DFT results

## SeI3 (C2/m)
r2SCAN+rVV10 results
hole effective mass along [010]: 0.19 m0
m* of holes at 11° from the c-axis: 0.94 m0
hole eff. mass (11° from bc-plane normal): 7.4 m0

## Y3CrAl3Si2 (P-62m)
r2SCAN meta-GGA results
mean atoms-in-molecules (AIM) basin volume for Y: 15.8 Å³
mean atoms-in-molecules (AIM) basin volume for Cr: 20.6 Å³
mean atoms-in-molecules (AIM) basin volume for Al: 16.2 Å³
mean atoms-in-molecules (AIM) basin volume for Si: 29.9 Å³